Crystal & Case & Method & Remark & Initial-state Zn 1s binding-energy shift (relative to its element's mean in the defect-free film) [eV] & Initial-state Zn 1s binding-energy shift (relative to the same atom without the defect) [eV] \\
\hline
low-density a-InGaZnO$_{4}$ (ρ = 5.24 g/cm³) & Zn atom (bonded to 4 O; 3.39 Å from the defect) at interstitial H (charge +1; as a hydroxyl; nearest metals Ga at 2.3 Å, Zn at 2.6 Å, In at 2.6 Å, Zn at 3.1 Å and Zn at 3.4 Å) & r2SCAN & not checked against measurements; a learned potential made the glass; without the cell's charged background, about 0.2 eV higher per unit of positive charge; with the core hole its sign may differ & -0.05 & 0.13 \\